Calculated properties

Q: What does LAK on r2SCAN geometries give for an O atom (neighbours Ga at 1.93 Å (which has 5 O), Ga at 1.94 Å (4 O), Ga at 1.97 Å (3 O), Zn at 2.25 Å (6 O); 2.79 Å from the defect) at an O vacancy holding one H (charge -1; as H on metal; the missing O was bonded to 3 Ga; nearest metals Ga at 1.6 Å, Ga at 1.7 Å, Ga at 2.1 Å, Ga at 3.2 Å and Ga at 3.6 Å) in amorphous Ga-Zn oxide (Ga:Zn = 5:1) (remark: such values missed their lab check; a learned potential made the glass; metals trap two of the electrons)?
A: The C_Q(¹⁷O) is 2.02 MHz and the asymmetry parameter of the nuclear quadrupole interaction is 0.67.

Q: What does LC-ωPBE give for a near-interface Si dangling bond with three Si back-bonds at Al$_{2}$O$_{3}$/Si(001) (0.5 Å into the Si from interface 2, the lower (001) face of Si against Al2O3, total charge 0, reaction: among the atoms of Si• + HCl, a step that breaks O-H) (remark: one path at one site in one model; a more direct path may be much lower; an end point may not be fully relaxed; more than one step, with one saddle converged; not checked against measurements)?
A: The apparent activation energy relative to the separated neutral dangling bond and gas-phase HCl is 0.88 eV.